Simulation summary

Q: What does r2SCAN give for a Zn atom (bonded to 4 O; 2.89 Å from the defect) at interstitial H (charge -1; as a hydroxyl; nearest metals Ga at 2.2 Å, In at 2.6 Å, In at 2.6 Å, Zn at 2.9 Å and In at 3.4 Å) in InGaZnO$_4$ (amorphous, quench rate = 270 K/ps) (remark: not checked against measurements; a learned potential made the glass; it may ionize in a larger cell; metals trap two of the electrons, and in HSE06 such forms are almost never as stable as charge +1; without the cell's charged background, about 0.2 eV higher per unit of positive charge; with the core hole its sign may differ)?
A: The initial-state ΔBE(Zn 1s) vs. the Zn mean in the defect-free film is -0.25 eV and the ΔE$_B$(Zn 1s, initial state) with respect to the same site in the defect-free cell is -0.66 eV.